At the GGA-PBE level, RuAsP [Pmn2_1] (remark: doubtful) shows a static dielectric constant κ of 35.
At the GFN1-xTB (tight binding) level, Mo3TaS8 [Pmm2] (-2.4% uniaxial strain parallel to [001]) (remark: doubtful: it relaxed to a cell whose proportions differ from the given one's by over 8%) shows a cell volume per atom of 17 Å3/atom.
At the GGA-PBEsol level, AlMn2As3 [P-6m2] (at 6 gigapascals) (remark: doubtful: the run may have ended in a false, metastable or unconverged electronic or spin state) shows a cell volume per atom of 15 Å3/atom.
At the GGA-PBEsol level, Co2GeSi [P21] (+1.5% shear strain between [001] and [010]) shows an energy relative to the unstrained structure of 0.875 meV per atom and a τ_shear of 1.668 GPa.
According to PET-OMat-S (machine-learned potential), Ni9PtCo2 [P4/mmm] has a shear modulus (VRH average) of 91.79 GPa, a Young's modulus (Voigt–Reuss–Hill average) of 238.4 GPa, an elastic modulus C11 of 273.5 GPa, an elastic modulus C12 of 157.0 GPa, an elastic modulus C13 of 161.1 GPa and an elastic modulus C33 of 272.3 GPa.
At the PET-OMat-S (machine-learned potential) level, MnP-type CrP ((001) in-plane biaxial strain of +1.5%) shows an energy relative to the unstrained structure of 5.488 meV per atom and a direction-averaged in-plane stress σip (positive for tension) of 4.595 GPa.
According to GFN1-xTB (tight binding), MoSSe [P3m1] ((0001) in-plane biaxial strain of +0.5%) (remark: doubtful: it relaxed to a cell whose proportions differ from the given one's by over 8%) has a calculated lowest direct bandgap of 0.177 eV.
At the GGA-PBE level, Co3BGe [I4/mcm] shows an E_f of -0.1 eV per atom.
At the GGA-PBEsol level, SmSbTe [P4/nmm] (strained +1.5% in shear between [110] and [001]) shows a calculated Eg of 0.0 eV.
According to PET-OMAD-S (machine-learned potential), Ti2W [I4/mmm] has a cell volume per atom of 16 Å3/atom.
At the LDA level, PbMg [P4/mmm] ((001) in-plane biaxial strain of +3.6%) shows a cell volume per atom of 25 Å3/atom.
According to vdW-DF-cx, GeSi3C3Sn [R3m] has a cell volume per atom of 14 Å3/atom.